Q: What does r2SCAN+rVV10 with HSE06 band edges give for the H interstitial in La₃CuSnSe₇ in P6₃ (optimal growth conditions for forming the defect) (remark: further charges may be stable)?
A: The formation energy ΔEf with the Fermi level at the center of the bandgap is 1.88 eV.

Task: estimate the r2SCAN+rVV10 with HSE06 band edges result for a native O interstitial in O1-NiO₂ in P3̄m1 (in equilibrium with the host's decomposition products) (remark: further charges may be stable).
Answer: formation energy ΔEf with the Fermi level at the center of the bandgap 1.64 eV

Task: estimate the r2SCAN with HSE06 band edges result for Li on the Be site in Zn₃BeS₄ in I4̄2m (optimal growth conditions for forming the defect).
Answer: formation energy ΔEf with the Fermi level at the center of the bandgap -0.24 eV

Task: estimate the r2SCAN+rVV10 with HSE06 band edges result for N on the Se site in spinel CdSc₂Se₄ (optimal growth conditions for forming the defect).
Answer: formation energy ΔEf with the Fermi level at the center of the bandgap 1.82 eV

Task: estimate the r2SCAN with HSE06 band edges result for Y on the Si site in 3C-SiC in F4̄3m (optimal growth conditions for forming the defect) (remark: further charges may be stable).
Answer: formation energy ΔEf with the Fermi level at the center of the bandgap 5.06 eV

Task: estimate the r2SCAN with HSE06 band edges result for N on the Sn site in Ba₃Sn₂ in P4₃2₁2 (optimal growth conditions for forming the defect).
Answer: formation energy ΔEf with the Fermi level at the center of the bandgap 2.21 eV

Task: estimate the r2SCAN with HSE06 band edges result for O vacancy in BaSr4Ti5O15 in P4/mmm (site 2h at 0.5 0.5 0.2, in the growth that favours it most) (remark: further charges may be stable; The perfect crystal gains by a distortion that a defect or a carrier set off in another calculation, so it is probably unstable at 0 K, and these numbers are for the undistorted form).
Answer: formation energy ΔEf with the Fermi level at the center of the bandgap -3.30 eV

Task: estimate the r2SCAN with HSE06 band edges result for the H interstitial in B20 RuGe in P2₁3 (optimal growth conditions for forming the defect) (remark: further charges may be stable).
Answer: formation energy ΔEf with the Fermi level at the center of the bandgap 1.24 eV

Task: estimate the r2SCAN+rVV10 with HSE06 band edges result for As on Sn's site in chalcopyrite MgSnAs2 in I-42d (in the growth that favours it most).
Answer: formation energy ΔEf with the Fermi level at the center of the bandgap 1.09 eV

Task: estimate the r2SCAN+rVV10 with HSE06 band edges result for Sb on Ge's site in Ag2GeTeS2 in Imm2 (in the growth that favours it most).
Answer: formation energy ΔEf with the Fermi level at the center of the bandgap 0.93 eV

Q: What does r2SCAN with HSE06 band edges give for a native Si interstitial in defect zinc blende Si₃P₄ (optimal growth conditions for forming the defect) (remark: further charges may be stable)?
A: The formation energy ΔEf with the Fermi level at the center of the bandgap is 1.42 eV.

Q: What does r2SCAN with HSE06 band edges give for an O vacancy in CsNaTiO₃ in Cmcm (8e (0.29, 0, 0), under optimal growth conditions for forming this defect) (remark: further charges may be stable)?
A: The formation energy ΔEf with the Fermi level at the center of the bandgap is -0.42 eV.

Q: What does r2SCAN with HSE06 band edges give for Cd on the In site in In₃PO₄ in P6₃ (optimal growth conditions for forming the defect) (remark: further charges may be stable)?
A: The formation energy ΔEf with the Fermi level at the center of the bandgap is 0.52 eV.

Q: What does r2SCAN+rVV10 with HSE06 band edges give for antisite Te on the Mo sublattice in 3R-MoTe₂ (optimal growth conditions for forming the defect) (remark: further charges may be stable)?
A: The formation energy ΔEf with the Fermi level at the center of the bandgap is 2.83 eV.

Task: estimate the r2SCAN with HSE06 band edges result for a native S interstitial in NaBS₂ in R3̄c (optimal growth conditions for forming the defect).
Answer: formation energy ΔEf with the Fermi level at the center of the bandgap 0.84 eV

Task: estimate the r2SCAN with HSE06 band edges result for a Ga vacancy in zinc blende GaAs (optimal growth conditions for forming the defect).
Answer: formation energy ΔEf with the Fermi level at the center of the bandgap 2.40 eV